single Bi adatom on F-terminated Si(111) (one F per surface Si atom) by transition-state theory on rev-vdW-DF2 (remark: the same calculation in r2SCAN+rVV10 missed its lab check on barriers; the adatom is metastable, as it's lower once it enters or rearranges the surface; an idealized termination; the prefactor is assumed, and may be tenfold off; only a scale, as the barrier is under 3 kT) => jump rate per path along the easiest diffusion direction at 25 °C 3.7e+12 s⁻¹, jump rate per path along the easiest diffusion direction at 100 °C 5.2e+12 s⁻¹, jump rate per path along the easiest diffusion direction at 250 °C 8.2e+12 s⁻¹, jump rate per path along the easiest diffusion direction at 400 °C 1.1e+13 s⁻¹
bare Ag(111) substrate, ordered monolayer of the amine C12H27N (R-NH2 → RNH2*, R = dodecyl), areal density 5.56 nm⁻², 2-molecule supercell by r2SCAN+rVV10 on rev-vdW-DF2 geometries (remark: not checked against measurements; not every molecule is bonded to the surface) => SAM formation energy per molecule vs the unfunctionalized surface and gas-phase precursor (negative if exothermic) -1.58 eV
β-phase ZrF₄(-111), ligand transfer F* + AlH(CH3)2 → H* + AlF(CH3)2, which hands H to a top Zr atom (originally bonded to 6 F), surface unit cell of 1.80 nm² by transition-state theory on ωB97M-V//r2SCAN+rVV10 (remark: r2SCAN+rVV10 missed its lab check on barriers; a higher saddle may lie on the way; a lower path may exist; the products lie above the transition state) => log10(k/s⁻¹) from the adsorbed state at 150 °C 6.7, log10(k/s⁻¹) from the adsorbed state at 250 °C 7.9, log10(k/s⁻¹) from the adsorbed state at 350 °C 8.8
monoclinic zirconium(IV) oxide, C–C complex (C_O–C_O), charge +1, spin 1/2, on the O site with 3 Zr at a mean 2.09 Å and the O site with 3 Zr at a mean 2.09 Å, about C1 symmetry, nucleus: C with 1 C at 1.29 Å and 3 Zr at 2.33 to 2.67 Å, part of the defect and with the most spin by HSE => ¹³C isotropic hyperfine parameter a_iso -1.48 MHz, anisotropic ¹³C HFC A_aniso (A∥ = A_iso + 2A_aniso) 19.4 MHz, site spin magnetisation (Voronoi-cell integration) 0.244 electrons, site-projected net spin of s character (PAW sphere) 0.003 electrons, local p-channel spin population (PAW-sphere projection) 0.087 electrons
α-cristobalite SiO2(101) with 4.9 single silanols per nm², band of the C-H stretch of CH bonded to two C and Hf (8 modes per cell) at the reacting site after the step O-H* + Hf(MeCp)2Me(OMe) → O-Hf(MeCp)2Me* + MeOH, 1.6 nm² cell by GGA-PBEsol (remark: the product may have lower forms) => mean internuclear distance r of the bonds taking part in the stretch 1.091 Å
initially bare amorphous HfO2, then modified (added HCl: 7.5 per nm²), recoil ejection of HfCl4 from the surface, kick along the outward normal to the group HfCl4 as a whole with ligands that it shared with its neighbours, which has 2 Hf-Cl and 2 Cl-Hf bonds to the surface and whose Hf lies 2.09 Å below the highest atom, 1.19 nm² cell at 0 K by HSE06 on r2SCAN geometries (remark: not checked against measurements; a learned potential made the glass) => energy required to fully detach neutral HfCl₄ without re-optimisation of either fragment 4.24 eV
amorphous Ga-Zn oxide (Ga:Zn = 5:1), O atom (bonded to 3 Ga; 3.59 Å from the defect) at an O vacancy holding one H (charge -1; as H on metal; the missing O was bonded to 3 Ga; nearest metals Ga at 1.5 Å, Ga at 1.5 Å, Ga at 1.8 Å, Ga at 3.3 Å and Ga at 3.5 Å) by r²SCAN (remark: not checked against measurements; a learned potential made the glass; metals trap two of the electrons; without the cell's charged background, about 0.2 eV higher per unit of positive charge; with the core hole its sign may differ) => initial-state contribution to the O 1s binding energy shift from the average over O atoms in the defect-free film -0.07 eV, O 1s BE shift (initial state only, same atom, defective minus pristine) -0.09 eV
non-crystalline Ga-Zn oxide of metal composition Ga:Zn = 2:1, O atom (bonded to 2 Ga and 2 Zn; 3.24 Å from the defect) at interstitial H (charge +1; as a hydroxyl; nearest metals Zn at 2.3 Å, Ga at 2.4 Å, Zn at 2.8 Å, Ga at 3.0 Å and Ga at 3.1 Å) by LAK on r2SCAN geometries (remark: such values missed their lab check; a learned potential made the glass) => C_Q (e²qQ/h) of ¹⁷O 2.55 MHz
tantalum(III) nitride (TaN) [P-62m], substitutional Ti impurity at the Ta site (Ti_Ta), lowest of the nonequivalent sites, elemental-reference or zero-vacancy-energy bounds for the rich limits, equilibrium with other compounds disregarded by PBEsol on r2SCAN geometries (remark: not checked against measurements; may not be converged with the cell's size) => dissolution energy of Ti from bulk Ti (Ta-rich) -1.39 eV, dissolution energy of Ti from bulk Ti (N-rich) -4.08 eV
wurtzite AlN [P63mc], Be on Al's site next to Ti on Al's site, charge +1, Cs symmetry by HSE06 at r2SCAN's lattice => average distance between the defect Be atom and 2 neighboring N atoms 1.699 Å
amorphous In-Ga oxide (In:Ga = 2:1), O atom (bonded to 3 In and 1 Ga; 2.53 Å from the defect) at an O vacancy holding one H (charge -1; as H on metal; the missing O was bonded to 2 In and 1 Ga; nearest metals Ga at 1.9 Å, In at 2.1 Å, In at 2.3 Å, In at 3.2 Å and Ga at 3.3 Å) by r²SCAN (remark: such values missed their lab check; a learned potential made the glass; metals trap two of the electrons, and in HSE06 such forms are almost never as stable as charge +1) => C_Q (e²qQ/h) of ¹⁷O 2.39 MHz, electric field gradient asymmetry parameter 0.88
α-Al₂O₃(0001) (hydroxylated, 15.3 μ-OH/nm²), ordered monolayer of the aminosilane C16H34F3NSi (O-H* + R-SiMe2(NMe2) → O-SiMe2R* + HNMe2, R = 12,12,12-trifluorododecyl), areal density 2.04 nm⁻², 2-molecule supercell by r2SCAN+rVV10 on rev-vdW-DF2 geometries (remark: this kind of calculation missed its lab check; such changes were mostly too negative) => work function shift ΔΦ on coating (vacuum-level step, excluding band bending) 0.72 eV
beta-Si₃N₄ (0001) surface bearing 6.0 NH₂ and 6.0 NH per nm², etch step (*N)2(*NH)Si(NH2) + HF(g) + NH3(g) → (*N)(*NH)SiF(NH2) + *NH + NH3(g) (HF breaking the Si-N back bond (to *N), with NH3 as the proton's relay), surface unit cell of 1.50 nm² by r2SCAN+rVV10 => bond distance of the new Si–F bond in the final state 1.64 Å, bond distance of the new N–H bond in the final state 1.00 Å
N dangling bond (backed by two Si) with added H near the interface of Si₃N₄ on the polar faces of Al₀.₂₅Ga₀.₇₅N, 3.3 Å into the a-Si₃N₄ layer from interface 1 with the (0001) metal face of Al₀.₂₅Ga₀.₇₅N by r²SCAN (remark: one site in one model; the defect moves or rebonds away from this site; a lower structure may be missing; not checked against measurements) => final-minus-initial energy of the passivation reaction, exchanging atoms with molecular H₂, at EF = Ev + Eg/2 of Al₀.₂₅Ga₀.₇₅N -1.37 eV
surface reaction HCOOH_ads → CHOH_ads + O_ads on Rh(111) with 9.9 × 10¹⁴ cm⁻² of preadsorbed F, 1.01 nm² surface supercell by optB88-vdW//rev-vdW-DF2 (remark: not checked against measurements) => ΔE of reaction with adsorbates at infinite separation 0.98 eV
amorphous-phase Ga₂O₃, Ga atom (bonded to 4 O; 2.84 Å from the defect) at an O vacancy with one H 2.5 Å away (charge -1; as H on metal; the missing O was bonded to 3 Ga; the metals nearest to the vacant site are Ga at 1.1 Å, Ga at 1.6 Å, Ga at 2.5 Å, Ga at 3.1 Å and Ga at 3.4 Å) by HSE06 on r2SCAN geometries (remark: such values missed their lab check; a learned potential made the glass; metals trap two of the electrons) => ⁷¹Ga NMR quadrupolar coupling parameter C_Q -20.5 MHz
SiO₂ on fully strained Si₀.₇₅Ge₀.₂₅(001) (a∥ = a_Si), Si dangling bond (backed by two Si and one Ge, a model of the Pb1 centre) near the interface, 1.0 Å into the Si0.75Ge0.25 from interface 1, total charge 0, reaction: Si-H + HCl → Si-Cl + H2 by HISS (remark: one path at one site in one model; not checked against measurements) => E(initial) w.r.t. isolated passivated site (q = 0) + gas-phase HCl 0.75 eV, relative energy of the transition structure (zero: neutral passivated defect alone + gaseous HCl) 2.08 eV, ΔE of the final state (reference: passivated site alone at q = 0 and free HCl) 1.04 eV, E(separated products) − E(separated reactants) 0.26 eV
tetragonal SrTiO₃(001) with SrO termination, initially bare, after uptake of 7.4 HF/nm², surface unit cell of 1.21 nm² by r2SCAN+rVV10 (remark: a rebuilt layer, which a real surface needn't reach) => total number of ruptured back bonds in the cell 13
CH₃CH₂OH(ads) → CH₃CHOH(ads) + H(ads) on Mo(110) at a C₆H₆ precoverage of 1.7 nm⁻², 1.75 nm² surface supercell by RPBE//rev-vdW-DF2 (remark: the reactant is unbound in this method, so this means little) => ETS − EIS, with the adsorbed reactant as initial state 0.89 eV
gaseous MeCHO, name: acetaldehyde by G0W0@ωB97X-D3(BJ)//ωB97X-D3(BJ) => ionization energy of occupied level 1, counted from the highest, degenerate levels grouped 10.4 eV, ionization energy of occupied level 2, counted from the highest, degenerate levels grouped 13.5 eV, ionization energy of occupied level 3, counted from the highest, degenerate levels grouped 14.6 eV, ionization energy of occupied level 4, counted from the highest, degenerate levels grouped 15.6 eV, ionization energy of occupied level 5, counted from the highest, degenerate levels grouped 15.8 eV, ionization energy of occupied level 6, counted from the highest, degenerate levels grouped 16.8 eV
heavily phosphorus-doped Si₃Ge (P-4m2, doping concentration 3.8 × 10²⁰ cm⁻³, 1.04% of the Si sublattice), ordered-alloy host, neutral dopant superlattice, 4 Si nearest neighbors, lattice fixed at the undoped r2SCAN value, -42m site, without SOC by r²SCAN (remark: the same calculation in HSE06 missed its lab check; another form is close in energy, and other methods may prefer it) => calculated ΔEg on doping (host-like band edges) 0.001 eV
a 6-atom Mg cluster on Ru(0001), with a quarter layer of O in hcp hollows (2×2), lowest heaped or upright form by r2SCAN+rVV10 (remark: the slab's magnetism may be an artefact) => shortest Mg-Mg distance in the cluster 2.94 Å, nearest-neighbour distance to surface O 1.96 Å, cluster net charge from Bader analysis 5.75 e, net spin magnetization of the cluster by Hirshfeld partitioning 1.2 Bohr magnetons, E_adh, frozen free-cluster reference (positive = bound) 10.71 eV
indium monophosphide (InP), interstitial P (Pᵢ), +3 charge state, Td symmetry by r²SCAN (remark: further local modes may be missing; may depend on the cell's size and k-points) => average distance between the defect P atom and 4 neighboring P atoms 2.378 Å, total spin magnetic moment 0 Bohr magnetons
the aqueous oxidation of the Si-Ge bond of Si(GeH3)(SiH3)(OH)-GeH3 (a cluster model of SiGe) by peracetic acid, 3 further explicit waters, etchant at 1 mol/L, multistep oxidation by ωB97M-V/SMD//B3LYP-D4 (remark: this method missed its lab check) => relative electronic energy of the pre-reactive complex (separated reactants set to zero) -41.7 kJ mol⁻¹, ΔEel(separated reactants → TS1, Si–O formation + 2 H transfers) 16.8 kJ mol⁻¹, electronic energy of the adduct intermediate relative to the separated reactants 8.8 kJ mol⁻¹, TS2 electronic energy relative to the reactant asymptote, concerted Ge-O formation with Si-Ge and O-O cleavage 23.8 kJ mol⁻¹
amorphous In-Ga-Zn oxide (In:Ga:Zn = 2:3:1), O atom (bonded to 1 In and 2 Ga at 1.86 to 2.12 Å), defect-free, quenched sample 6 by r²SCAN (remark: such values missed their lab check; a learned potential made the glass) => C_Q (e²qQ/h) of ¹⁷O 3.20 MHz, electric field gradient asymmetry parameter 0.48
NH₃ adsorbed on Ir(111) already carrying 7.8 Cl adatoms per square nanometre, 1.03 nm² surface supercell by optB88-vdW//rev-vdW-DF2 (remark: the same calculation in rev-vdW-DF2 missed its lab check on clean surfaces; the layer rearranges into a higher form than its reference, and a lower one may exist; the search may have missed a lower arrangement of the layer) => energy of adsorption (negative = exothermic) -1.60 eV, weakening of adsorption relative to the clean surface (positive if weaker) -0.33 eV
vitreous ZrSiO₄, reaction Si-O + H2 → Si-H + H-O of one molecule with one Si-O bond, bond with min. ETS among those tested by rev-vdW-DF2 on r2SCAN+rVV10 geometries (remark: barely checked against measurements; a learned potential made the glass; probably about 0.2 eV too low, to judge by coupled cluster on molecules; the search is unsure in glasses with a metal; the attacked bond doesn't fully break) => activation energy Ea from the lowest-energy pre-reaction state at the bond 1.35 eV
amorphous indium gallium zinc oxide with an atomic ratio of In:Ga:Zn = 1:4:1, Ga atom (bonded to 4 O; 3.74 Å from the defect) at an O vacancy (charge +2; the missing O was bonded to 2 Ga and 1 Zn; nearest metals Zn at 2.0 Å, Ga at 2.3 Å, Ga at 2.6 Å, In at 3.0 Å and Ga at 3.7 Å) by HSE06 on r2SCAN geometries (remark: such values missed their lab check; a learned potential made the glass; includes a lasting rearrangement of the glass) => ⁷¹Ga NMR quadrupolar coupling parameter C_Q 27.8 MHz
SnS-type Si₂SSe monolayer, SiS side up and SiSe side down, relaxed from a polar initial structure by r2SCAN+rVV10 (remark: not checked against measurements; the polarization's branch is taken from another method; another form is lower than the polar one) => 2D in-plane polarization Pin 621 pC/m, effective charge per metal atom averaged over the polar displacement 4.0 e
wurtzite BeO [P63mc], B on Be's site, net spin 1 μB at charge -2 and 0 μB at charge -3, in a metastable form at charge -3 by DD-r2SCAN (remark: it has rearranged away from the named sites; one charge is never the lowest (negative U); such values missed their lab check) => classical (Franck-Condon) emission energy for radiative electron capture at charge -2 0.08 eV, vertical photoionization energy for electron emission from charge state -3 4.57 eV, vertical transition energy for radiative hole capture, initial charge state -3 7.14 eV, E_opt (vertical), hole photoionization to the valence band from charge -2 11.63 eV
cleavage of the Al–As bond by HCl in water for the AlCl₂(H₂O)-AsH₂ cluster model of AlAs, reactants plus 3 explicit H2O, preformed etchant complex conc. 1 M, incoming group attaches to the metal first by r2SCAN-D4/SMD//B3LYP-D4 (remark: this method missed its lab check; the metal has fewer neighbors than in many solids, so may react far more easily than its film; the metal may hold too few waters; ωB97M-V's barriers on metals are below measured ones) => Gibbs free energy barrier at 25 °C (largest rise from the reactants or any preceding minimum) 49.6 kJ mol⁻¹, log₁₀(k_TST/s⁻¹) per bond (25 °C, [preassociated etchant] = 1 M) 4.1
alpha-quartz germanium(IV) oxide, Hf–F complex (Hf_Ge–F_O), charge 0, spin 1/2, about C1 symmetry, nucleus: F with 1 Hf at 1.97 Å, part of the defect, 2.41 Å from the atom with the most spin by DD-PBE0 on HSE06 geometries (remark: this charge is never the stable one) => isotropic ¹⁹F hyperfine coupling constant 487 MHz, anisotropic ¹⁹F hyperfine constant b (A∥ = a + 2b) 164 MHz, site spin magnetisation (Voronoi-cell integration) 0.110 electrons